Computed values

| formula | space group | case | functional | remark | result | expt. |
|---|---|---|---|---|---|---|
| chalcopyrite copper aluminium ditelluride | - | temperature: 300 | Boltzmann equation in PBEsol | - | isotropic average of κph at T = 300 K from the Peierls-Boltzmann equation at the PBEsol level 11.74 W/(m·K); smallest principal value of the PBEsol BTE lattice thermal conductivity tensor at 300 K 11.61 W/(m·K); κL,max/κL,min at 300 K from the PBEsol phonon BTE 1.02; average phonon linewidth-to-frequency ratio at 300 K from the Boltzmann transport equation with PBEsol 1.01 %; interband tunnelling share of κ_lat at 300 K (Boltzmann equation, PBEsol functional) 0.88 % | thermal conductivity 0.0325 W/(cm K) (chalcopyrite) |
| CsCuO2 | #63 | temperature: 300 | Boltzmann equation in PBEsol | - | isotropic average of κph at T = 300 K from the Peierls-Boltzmann equation at the PBEsol level 3.70 W/(m·K); smallest principal value of the PBEsol BTE lattice thermal conductivity tensor at 300 K 0.95 W/(m·K); κL,max/κL,min at 300 K from the PBEsol phonon BTE 9.51; average phonon linewidth-to-frequency ratio at 300 K from the Boltzmann transport equation with PBEsol 4.97 %; interband tunnelling share of κ_lat at 300 K (Boltzmann equation, PBEsol functional) 7.26 % | - |
| BaY2S4 | #62 | temperature: 300 | Boltzmann equation in PBEsol | - | isotropic average of κph at T = 300 K from the Peierls-Boltzmann equation at the PBEsol level 2.92 W/(m·K); smallest principal value of the PBEsol BTE lattice thermal conductivity tensor at 300 K 2.10 W/(m·K); κL,max/κL,min at 300 K from the PBEsol phonon BTE 2.14; average phonon linewidth-to-frequency ratio at 300 K from the Boltzmann transport equation with PBEsol 1.69 %; interband tunnelling share of κ_lat at 300 K (Boltzmann equation, PBEsol functional) 7.10 % | - |
| ordered Hg0.2Cd0.8Te | #160 | temperature: 300 | Boltzmann equation in PBEsol | - | isotropic average of κph at T = 300 K from the Peierls-Boltzmann equation at the PBEsol level 2.45 W/(m·K); smallest principal value of the PBEsol BTE lattice thermal conductivity tensor at 300 K 1.94 W/(m·K); κL,max/κL,min at 300 K from the PBEsol phonon BTE 1.40; average phonon linewidth-to-frequency ratio at 300 K from the Boltzmann transport equation with PBEsol 3.15 %; interband tunnelling share of κ_lat at 300 K (Boltzmann equation, PBEsol functional) 3.82 % | - |
| In7Te10 | #155 | temperature: 300 | Boltzmann equation in PBEsol | - | isotropic average of κph at T = 300 K from the Peierls-Boltzmann equation at the PBEsol level 0.26 W/(m·K); smallest principal value of the PBEsol BTE lattice thermal conductivity tensor at 300 K 0.21 W/(m·K); κL,max/κL,min at 300 K from the PBEsol phonon BTE 1.69; average phonon linewidth-to-frequency ratio at 300 K from the Boltzmann transport equation with PBEsol 4.40 %; interband tunnelling share of κ_lat at 300 K (Boltzmann equation, PBEsol functional) 36.94 % | - |
| Hf6ON | R-3 | temperature: 300, grain: 20 | Boltzmann equation in PBEsol | without scattering by electrons; metallic, and in good metals electrons carry most of the heat; the lattice part leaves out scattering by electrons, so may be too high | isotropic average of κph at T = 300 K from the Peierls-Boltzmann equation at the PBEsol level 13.13 W/(m·K); smallest principal value of the PBEsol BTE lattice thermal conductivity tensor at 300 K 12.62 W/(m·K); κL,max/κL,min at 300 K from the PBEsol phonon BTE 1.12; average lattice thermal conductivity for a grain size of 20 nm at 300 K (BTE, PBEsol) 4.30 W/(m·K) | - |
| Ba2MnS3 | #62 | temperature: 300 | Boltzmann equation in PBEsol | without scattering by spins | isotropic average of κph at T = 300 K from the Peierls-Boltzmann equation at the PBEsol level 2.16 W/(m·K); smallest principal value of the PBEsol BTE lattice thermal conductivity tensor at 300 K 1.67 W/(m·K); κL,max/κL,min at 300 K from the PBEsol phonon BTE 1.78 | - |
| hexagonal lanthanum oxysulphide | #164 | temperature: 300 | Boltzmann equation in PBEsol | - | isotropic average of κph at T = 300 K from the Peierls-Boltzmann equation at the PBEsol level 11.03 W/(m·K); smallest principal value of the PBEsol BTE lattice thermal conductivity tensor at 300 K 8.74 W/(m·K); κL,max/κL,min at 300 K from the PBEsol phonon BTE 1.39; average phonon linewidth-to-frequency ratio at 300 K from the Boltzmann transport equation with PBEsol 1.71 %; interband tunnelling share of κ_lat at 300 K (Boltzmann equation, PBEsol functional) 1.12 % | thermal conductivity 0.05 W/(cm K) (hexagonal, single crystal) |
| Sr4Al6O12Te | #217 | temperature: 300 | Boltzmann equation in PBEsol | - | isotropic average of κph at T = 300 K from the Peierls-Boltzmann equation at the PBEsol level 1.42 W/(m·K); smallest principal value of the PBEsol BTE lattice thermal conductivity tensor at 300 K 1.42 W/(m·K); κL,max/κL,min at 300 K from the PBEsol phonon BTE 1.00; average phonon linewidth-to-frequency ratio at 300 K from the Boltzmann transport equation with PBEsol 5.52 %; interband tunnelling share of κ_lat at 300 K (Boltzmann equation, PBEsol functional) 36.58 % | - |
| BaAgSeF | #129 | temperature: 300 | Boltzmann equation in PBEsol | - | isotropic average of κph at T = 300 K from the Peierls-Boltzmann equation at the PBEsol level 1.18 W/(m·K); smallest principal value of the PBEsol BTE lattice thermal conductivity tensor at 300 K 0.79 W/(m·K); κL,max/κL,min at 300 K from the PBEsol phonon BTE 1.72; average phonon linewidth-to-frequency ratio at 300 K from the Boltzmann transport equation with PBEsol 7.65 %; interband tunnelling share of κ_lat at 300 K (Boltzmann equation, PBEsol functional) 10.03 % | - |
| rhombohedral holmium oxide fluoride | - | temperature: 300 | Boltzmann equation in PBEsol | - | isotropic average of κph at T = 300 K from the Peierls-Boltzmann equation at the PBEsol level 6.01 W/(m·K); smallest principal value of the PBEsol BTE lattice thermal conductivity tensor at 300 K 4.45 W/(m·K); κL,max/κL,min at 300 K from the PBEsol phonon BTE 1.53; average phonon linewidth-to-frequency ratio at 300 K from the Boltzmann transport equation with PBEsol 3.10 %; interband tunnelling share of κ_lat at 300 K (Boltzmann equation, PBEsol functional) 5.00 % | - |
| zinc-blende mercury(II) telluride | - | temperature: 300 | Boltzmann equation in PBEsol | without scattering by electrons | isotropic average of κph at T = 300 K from the Peierls-Boltzmann equation at the PBEsol level 1.91 W/(m·K); smallest principal value of the PBEsol BTE lattice thermal conductivity tensor at 300 K 1.91 W/(m·K); κL,max/κL,min at 300 K from the PBEsol phonon BTE 1.00 | thermal conductivity 0.02 W/(cm K) |